Computed values

rhombohedral NbKO3 [R3m], +0.5% biaxial strain parallel to (10-10) by RS-DDH → theoretical minimum direct band gap 4.831 eV
Li6AsBi [P-6m2] by HSEsol → theoretical minimum direct band gap 1.599 eV
Mg2Zn2S3Se [Pm] by r²SCAN+D4 → theoretical minimum direct band gap 2.868 eV
Zn4BeSe3Te2 [Imm2], -1.5% axial strain in the [010] direction by r²SCAN+SOC → theoretical minimum direct band gap 1.615 eV
Sc2Se2Te [Immm] by vdW-DF-C09 → theoretical minimum direct band gap 1.145 eV
NaLiO2 [P-6m2] by hybrid DFT (HSE06) → theoretical minimum direct band gap 4.445 eV
Zn3Cd2MgS6 [P3m1] by B3LYP → theoretical minimum direct band gap 2.775 eV
Lu2CrO6 [I-42m], +1.5% shear strain between [110] and [001] by DSH → theoretical minimum direct band gap 5.109 eV
AuBO2 [C2/m], on the lattice of AgBO2 by hybrid DFT (HSE06) → theoretical minimum direct band gap 2.495 eV
Mg4Se3Te [Cm], +1% axial strain in the [010] direction by hybrid DFT (HSE06) → theoretical minimum direct band gap 2.979 eV
CdMgTe2 [R3m] by DFT (r2SCAN) → theoretical minimum direct band gap 1.833 eV
Ag2KPO4 [I-42m] by DFT (PBEsol) → theoretical minimum direct band gap 1.642 eV